DFT results

## InGaZnO$_4$ quenched into the amorphous state at 3 K ps⁻¹, O atom (bonded to 1 In, 1 Ga and 1 Zn; to 1 In, 1 Ga and 2 Zn without the defect; 2.45 Å from the defect) at an O vacancy holding two H (charge +2; as one H on metal and a hydroxyl; the missing O was bonded to 1 In, 1 Ga and 1 Zn; nearest metals In at 2.0 Å, Ga at 2.0 Å, Zn at 2.5 Å, Zn at 2.9 Å and Ga at 2.9 Å)
HSE06 on r2SCAN geometries results
remark: such values missed their lab check; a learned potential made the glass
quadrupole coupling C_Q of ¹⁷O: -4.68 MHz